Simulation summary

r2SCAN+rVV10 gives Ga3InTe3Se [P3m1] ((0001)-plane biaxial strain: +1.5%, cell clamped out of plane) a calculated band-gap energy of 0.7 eV.

optB88-vdW predicts that ScLuSe2O6F2 [Pm] has a calculated band-gap energy of 3.9 eV.